DFT results

An O atom (bonded to 1 In, 1 Ga and 1 Zn; to 2 In and 1 Ga without the defect; 3.21 Å from the defect) at interstitial H (charge -1; as a hydroxyl; nearest metals Zn at 2.4 Å, Zn at 2.5 Å, Zn at 2.6 Å, In at 3.1 Å and Ga at 3.3 Å) in low-density a-InGaZnO4 model with ρ = 5.24 g·cm⁻³ was studied in LAK on r2SCAN geometries (remark: such values missed their lab check; a learned potential made the glass; metals trap two of the electrons, and in HSE06 such forms are almost never as stable as charge +1; includes a lasting rearrangement of the glass), where its ¹⁷O C_Q equals 4.59 MHz.